Compound & Case & Method & Remark & Result \\
\hline
the reaction CH3C(O)CC(CH)O* + O* → CH2C(O)CC(CH)O* + OH* on Mo(110) & - & optB88-vdW//rev-vdW-DF2 & not checked against measurements & energy change of the surface reaction, each species adsorbed on its own 1.19 eV \\
IrH(PF$_{3}$)$_{2}$* dissociation to Ir(PF$_{3}$)$_{2}$* + H* at the (111) surface of iridium & - & optB88-vdW//rev-vdW-DF2 & this method puts whole depositions too far uphill & energy change of the surface reaction, each species adsorbed on its own 0.00 eV \\
pristine W(110) & reaction [O]* + MoCl5 → Cl* + [O]MoCl4* at a full inhibitor layer of CF3COOH (bound by CF3COOH → C2OF3* + O* + ½ H2; 3.4 per nm²), 1.48 nm² periodic slab model & rev-vdW-DF2//r²SCAN+rVV10 & not checked against measurements; other bonds change too & reaction energy from the separated reactants to the adsorbed products -1.54 eV; net reaction energy with reactants and products at infinite separation -0.19 eV \\
reaction SiH* → H* + Si* on Si-terminated TaSi$_{2}$(10-12) & - & rev-vdW-DF2 & not checked against measurements & energy change of the surface reaction, each species adsorbed on its own 0.02 eV \\
SiI_ad → I_ad + Si_ad on the Si termination of C54-TiSi$_{2}$(111) & - & r²SCAN+rVV10//rev-vdW-DF2 & not checked against measurements; the surface itself rearranges & energy change of the surface reaction, each species adsorbed on its own -0.22 eV \\
amorphous MoO$_{3}$ slab with a surface OH density of 4.1 per nm², modeling the native oxide on molybdenum & reaction BuPO3H2 → O2P(OH)Bu* + H* (by O-H scission; BuPO3H2 = butylphosphonic acid), 1.46 nm² periodic slab model & optB88-vdW//r²SCAN+rVV10 & not checked against measurements; one patch of a glass that a learned potential made; the path is probably at a poor site & reaction energy from the separated reactants to the adsorbed products -1.52 eV \\
amorphous TiO$_{2}$ film surface with an areal OH density of 4.1/nm² & reaction O-H* + Ru(EtCp)2 → O-Ru(EtCp)* + EtCpH (Ru(EtCp)2 = bis(ethylcyclopentadienyl)ruthenium) at a full inhibitor layer of 3-hexyne (bound by hexyne + H* → C6H11*; 2.7 per nm²), 1.46 nm² periodic slab model & optB88-vdW//r²SCAN+rVV10 & not checked against measurements; one patch of a glass that a learned potential made & reaction energy from the separated reactants to the adsorbed products 1.82 eV \\
cyclo[C(CH$_{2}$CH$_{3}$)(SiCl$_{2}$)CHCHCHCH](ad) → C2H5C5H4(ad) + SiCl$_{2}$(ad) on NiSi$_{2}$(111) (Si-terminated) & - & rev-vdW-DF2 & not checked against measurements & energy change of the surface reaction, each species adsorbed on its own 0.11 eV \\